Crystal  Symmetry  System  Theory  Remark  Result
beta-Si3N4  P63/m  +0.8% biaxial strain in the (11-20) plane  PET-OMAD-S (machine-learned potential)  -  E(ε) − E(0) 1.844 meV atom⁻¹; average of the two in-plane principal stresses (tension taken as positive) 3.502 GPa
ordered AlAs0.875Sb0.125  Pm  -2.4% uniaxial strain along [010]  MACE-MPA-0 (machine-learned potential)  -  E(ε) − E(0) 4.003 meV atom⁻¹; uniaxial stress (tension positive) -2.189 GPa
ordered Hf0.5Zr0.5Si0.5Ge0.5O4  I-4  +1.12% shear strain between [110] and [001]  DFT-PBE  -  E(ε) − E(0) 0.287 meV atom⁻¹; τ_shear 0.772 GPa
ordered Zr0.25Ti0.75O2  Cm  -1% biaxial strain in the (100) plane  GFN1-xTB (tight binding)  -  E(ε) − E(0) 1.500 meV atom⁻¹; average of the two in-plane principal stresses (tension taken as positive) -2.139 GPa
Zn5MgO6  P3m1  +2% uniaxial strain along [1-100]  DFT-PBEsol  -  E(ε) − E(0) 1.549 meV atom⁻¹
MoSSe  P3m1  +3% biaxial strain in the (0001) plane  PBE+D3(BJ)  -  E(ε) − E(0) 23.49 meV atom⁻¹; average of the two in-plane principal stresses (tension taken as positive) 6.716 GPa
Ru3Hf3As2P  P-6  +3% biaxial strain in the (11-20) plane, other dimensions held  DFT-PBEsol  doubtful  E(ε) − E(0) 39.06 meV atom⁻¹
zinc-blende GaAs  F-43m  +1.5% biaxial strain in the (001) plane, other dimensions held  DFT-PBE  -  E(ε) − E(0) 4.320 meV atom⁻¹; average of the two in-plane principal stresses (tension taken as positive) 1.896 GPa
HfGe2SiO8  Pm  +1.6% biaxial strain in the (001) plane, other dimensions held  DFT-PBEsol  -  E(ε) − E(0) 8.570 meV atom⁻¹; average of the two in-plane principal stresses (tension taken as positive) 8.502 GPa
V3Ga3N8  P-6  -1% biaxial strain in the (0001) plane  PET-OMAD-S (machine-learned potential)  -  E(ε) − E(0) 2.060 meV atom⁻¹; average of the two in-plane principal stresses (tension taken as positive) -2.571 GPa
ilmenite-type SnMgO3  -  +1.5% uniaxial strain along [0001], other dimensions held  DFT-PBEsol  -  E(ε) − E(0) 1.554 meV atom⁻¹; uniaxial stress (tension positive) 3.360 GPa
PbZnO2  P4mm  -3% uniaxial strain along [100]  rev-vdW-DF2  -  E(ε) − E(0) 0.404 meV atom⁻¹; uniaxial stress (tension positive) -0.325 GPa
Cu2SrO2  I41/amd  +2% biaxial strain in the (110) plane  rigid-ion Morse (force field)  doubtful: it relaxed to a cell whose proportions differ from the given one's by over 8%  E(ε) − E(0) 4.227 meV atom⁻¹; average of the two in-plane principal stresses (tension taken as positive) 2.430 GPa
AlIn3Sc2N6  Pm  -1% uniaxial strain along [100]  SevenNet-l3i5 (machine-learned potential)  -  E(ε) − E(0) 0.892 meV atom⁻¹; uniaxial stress (tension positive) -2.407 GPa
IrMoO5  Amm2  -2.4% biaxial strain in the (001) plane  PET-OMat-S (machine-learned potential)  -  E(ε) − E(0) 26.00 meV atom⁻¹; average of the two in-plane principal stresses (tension taken as positive) -13.65 GPa
corundum (Al2O3)  -  -3.6% biaxial strain in the (0001) plane  MACE-MPA-0 (machine-learned potential)  -  E(ε) − E(0) 42.00 meV atom⁻¹; average of the two in-plane principal stresses (tension taken as positive) -22.72 GPa